Computed values

Ba2 Ca1 Sr1 [Fm-3m] by r2SCAN with the coupling to phonons → r2SCAN Sommerfeld coefficient 24.99 mJ/(mol K²)
Ca1 H6 Na1 Pt1 [F-43m] by r2SCAN with the coupling to phonons → r2SCAN Sommerfeld coefficient 3.99 mJ/(mol K²)
N3 O1 Ti4 [R-3m] by r2SCAN with the coupling to phonons → r2SCAN Sommerfeld coefficient 15.62 mJ/(mol K²)
Nb1 Ru2 Ti1 [Fm-3m] by r2SCAN with the coupling to phonons → r2SCAN Sommerfeld coefficient 19.41 mJ/(mol K²)
La2 Pb1 Pd2 [P4/mbm] by r2SCAN with the coupling to phonons → r2SCAN Sommerfeld coefficient 8.47 mJ/(mol K²)
Al2 B10 Li1 Mg2 [P6/mmm] by r2SCAN with the coupling to phonons → r2SCAN Sommerfeld coefficient 7.60 mJ/(mol K²)
Bi1 H1 Rh3 [Pm-3m] by r2SCAN with the coupling to phonons → r2SCAN Sommerfeld coefficient 10.99 mJ/(mol K²)
Hg1 In1 [R-3m] by r2SCAN with the coupling to phonons → r2SCAN Sommerfeld coefficient 4.68 mJ/(mol K²)